Computed values

At the r²SCAN+rVV10 level, CaCd₂ZnTe₄ [I4̄, tetragonal] shows a modulus of elasticity in shear of 9 GPa and a Young's modulus (Y) of 26 GPa.
At the r²SCAN+U level, BaCaV₂O₇ [Pnma, orthorhombic] shows a modulus of elasticity in shear of 23 GPa and a Young's modulus (Y) of 61 GPa.
At the r²SCAN level, LiMgBN₂ [I4̄m2, tetragonal] shows a modulus of elasticity in shear of 26 GPa and a Young's modulus (Y) of 70 GPa.
At the r²SCAN level, Y₂HfCu₄Ge₄ [Imm2, orthorhombic] shows a modulus of elasticity in shear of 75 GPa and a Young's modulus (Y) of 187 GPa.